DFT results

Calculations on CdZn5S5Se in P3m1 with MACE-MPA-0 (machine-learned potential) yield a lowest optical phonon frequency at Γ (imaginary shown as negative) of 32.77 cm-1.

Calculations on SnGe in F-43m with PBEsol yield a shear modulus (VRH average) of 30.38 GPa, a VRH Young's modulus of 76.40 GPa, an E − E_WZ of -13.98 meV per atom, a VRH Poisson's ratio of 0.257, an estimated Vickers hardness (empirical correlation) of 4.588 GPa and a polycrystalline longitudinal elastic wave velocity v_l of 4.088 km/s.

With PBE, we obtain for Sc2Cd2CP2 in P-6m2, hexagonal a calculated E_g of 0.0 eV.

Calculations on ScVSi2 (scandium vanadium silicide) in Pmn21, orthorhombic (biaxial ε_∥ = +2%, (001) plane) with PBE yield a total energy per atom referenced to zero strain of 9.919 meV per atom and a half-trace of the in-plane stress tensor (compression negative) of 4.996 GPa.

Calculations on the Ti-Nb-Ru compound TiNbRu2 in Pmma, orthorhombic (biaxial ε_∥ = -1%, (001) plane) with PBE yield a density of states N(E) averaged over approximately E_F ± 0.2 eV of 0.629 states/eV per atom, a total energy per atom referenced to zero strain of 3.621 meV per atom and a half-trace of the in-plane stress tensor (compression negative) of -3.691 GPa.

With PBE, we obtain for Ba2ZrPbO6 in P4/mmm (+1.5% uniaxial strain along [001]) a calculated E_g of 0.5 eV.

Calculations on Pb2ZrSnO6 (lead zirconium tin oxide) in P4mm, tetragonal with HSE06@PBE yield a calculated lowest direct band-gap energy E_dir of 3.910 eV.

Calculations on Pb2FeH6 (lead iron hydride) in Fm-3m, cubic with PBE (remark: without LO-TO splitting) yield a maximum zone-center phonon frequency (no LO-TO splitting) of 1605 cm-1.

With PBEsol, we obtain for W3AgS3 (tungsten silver sulfide) in P63/m, hexagonal (remark: doubtful: it includes the strain energy of another functional's geometry) a ΔE_f of -0.3 eV/atom.

Calculations on AlSb (aluminum antimonide) in Pa-3, cubic with r2SCAN+D3(BJ) yield a bulk modulus of 57 GPa. As measured, AlSb (F-43m) has a bulk modulus of 59 GPa (polycrystal, 298 K).

With MACE-MPA-0 (machine-learned potential), we obtain for KLaTi2O6 (potassium lanthanum titanium oxide) in Fm-3m, cubic a polycrystalline longitudinal elastic wave velocity v_l of 7.971 km/s, a v_t (polycrystal) of 4.560 km/s and an elastic Debye temperature θ_D of 657.2 K.

Calculations on TaMo3S4Se4 in P3m1 (-2% biaxial strain in the (0001) plane) with rev-vdW-DF2 yield an out-of-plane strain normal to (0001) of 0.870 %.

With RPBE, we obtain for MgO in Pm-3n a relative energy (rocksalt phase = 0) of 158.0 meV per atom.

With r2SCAN, we obtain for rock-salt AgBr in Fm-3m (+1% biaxial strain in the (111) plane, other dimensions held) a total energy per atom referenced to zero strain of 1.223 meV per atom and a half-trace of the in-plane stress tensor (compression negative) of 0.882 GPa.

Calculations on InAlSb2 (indium aluminum antimonide) in P3m1, trigonal with PET-OMat-S (machine-learned potential) yield a lowest optical phonon frequency at Γ (imaginary shown as negative) of 36.89 cm-1.

Calculations on Hf5TiN6 (hafnium titanium nitride) in P2/m, monoclinic with PBEsol yield a mass per unit volume of 12.85 g cm⁻³, an average nearest-neighbor distance of 2.212 Å, an a of 5.453 Å, a cell length b of 3.151 Å, a c-axis length of 7.707 Å and a conventional-cell β of 90.05 °.

Calculations on TaNbN2 in Pmm2 with LDA yield a density of states N(E) averaged over approximately E_F ± 0.2 eV of 0.087 states/eV per atom.

Calculations on In5P4As in I-4m2, tetragonal with PBE+D4 yield an electron effective mass of 0.03 m_0.

With PBEsol, we obtain for W2MoSi6 (tungsten molybdenum silicide) in C222, orthorhombic (biaxial ε_∥ = -1%, (010) plane) an a of 4.530 Å, a cell length b of 7.977 Å, a c-axis length of 6.527 Å, a mass per unit volume of 8.901 g cm⁻³, an average nearest-neighbor distance of 2.532 Å and a min. Mo–1NN distance of 2.541 Å.

With WC, we obtain for Al3PAs2 in P3m1, trigonal (biaxial ε_∥ = +1%, (0001) plane) an atomic volume of 22 Å^3/atom.

With HSE06@PBE, we obtain for orthorhombic CaBr2 (uniaxial strain ∥ [010]: -1%) a calculated lowest direct band-gap energy E_dir of 5.971 eV.

With SCAN, we obtain for the Ru-Co compound RuCo in R-3m, rhombohedral (remark: not the ground state; doubtful) a magnetization M of 1.1 μB/atom.

With RPBE, we obtain for CdTiO2S in P4/mmm, tetragonal an atomic volume of 15 Å^3/atom.

Calculations on Na2PtO3 (sodium platinum oxide) in Fddd, orthorhombic with PBEsol yield a calculated lowest direct band-gap energy E_dir of 1.495 eV.

Calculations on LaBiAl2O6 (lanthanum bismuth aluminum oxide) in Imm2, orthorhombic with MACE-MPA-0 (machine-learned potential) yield an atomic volume of 11 Å^3/atom.

With PBE0@PBE, we obtain for a sheet of InTe (+1% biaxial strain in its plane) a calculated lowest direct band-gap energy E_dir of 2.438 eV.

With PBE, we obtain for HfVO4 (hafnium vanadium oxide) in I-4m2, tetragonal (in the TiVO4 lattice) a density of states N(E) averaged over approximately E_F ± 0.2 eV of 0.437 states/eV per atom, a spin polarization around the Fermi energy of 90.03 % and a largest single-site spin moment (m_max) of 1.035 μB.

Calculations on CaPbSn2O6 (calcium lead tin oxide) in P4/mmm, tetragonal with MACE-MPA-0 (machine-learned potential) yield a ΔE_f of -1.9 eV/atom.

Calculations on In3AlSb4 (indium aluminum antimonide) in Pmmm, orthorhombic with PBEsol yield a ΔE_f of 0.1 eV/atom.

With PBE, we obtain for ScInN2 (scandium indium nitride) in P3m1, trigonal (biaxial ε_∥ = +2.4%, (0001) plane) a lowest optical phonon frequency at Γ (imaginary shown as negative) of 129.2 cm-1.

With LAK, we obtain for TiTaSiGe in Pmmm, orthorhombic a calculated E_g of 0.0 eV.

With PBE0, we obtain for MnHgSe2 (manganese mercury selenide) in Cm, monoclinic a magnetization M of 0.0 μB/atom.